Ba5Ta2O10 [Cmc21] / r2SCAN meta-GGA / average volume of barium atoms by Bader partitioning 24.2 Å^3 / average volume of tantalum atoms by Bader partitioning 9.0 Å^3 / average volume of oxygen atoms by Bader partitioning 15.3 Å^3
TaRu4Ga3 [I4/mmm] / r2SCAN meta-GGA / orbital-resolved DOS at EF for Ta 5d (eV⁻¹ per Ta atom) 0.18 / orbital-resolved DOS at EF for Ru 4d (eV⁻¹ per Ru atom) 0.72 / orbital-resolved DOS at EF for Ga 4s (eV⁻¹ per Ga atom) 0.021 / orbital-resolved DOS at EF for Ga 4p (eV⁻¹ per Ga atom) 0.11
CaMg5Bi4 [P-3m1] / r2SCAN+rVV10 / energy above hull (E_hull) 1 meV atom⁻¹ / cohesion energy 2.65 eV/atom / ρ_calc 5.78 g/cm³ / DFT+SOC formation energy -0.475 eV/atom
WRuIr2 [Cmcm] / r2SCAN meta-GGA / Vzz(W) -7.67 ×10²¹ V/m² / W quadrupolar asymmetry parameter ηQ 0.08 / Vzz(Ru) -4.48 ×10²¹ V/m² / Ru quadrupolar asymmetry parameter ηQ 0.21 / Ru NQCC (absolute value) 49.9 MHz / max. NQR freq. (Ru) 14.8 MHz
BaAg6Sb2 [P4/mmm] / r2SCAN meta-GGA / mean interband ε″ (800–2500 nm) 24
MgCuIn [P-62m] / r2SCAN meta-GGA / plasma frequency ωp 6.20 eV / rms Fermi velocity ⟨v_F²⟩^(1/2) 9.36 ×10⁵ m/s / ρ0 × λ 12.9 ×10⁻¹⁶ Ω m² / plasma frequency along the direction where it is lowest 5.88 eV / ωp,max 6.78 eV / ρλ along the most favorable axis 11.0 ×10⁻¹⁶ Ω m²
ZnNiMnO4 [P4_122] / r2SCAN+U / formation enthalpy -1.71 eV/atom
Li4FeW3O12 [P2] / r2SCAN+U shifted to the HSE06 gap / n∞ 2.15 / ε∞ 4.62 / optical constant n at 589 nm 2.27 / static electronic birefringence 0.124 / birefringence at 589 nm 0.084 / E_onset (direct absorption, α = 1/μm) 2.23 eV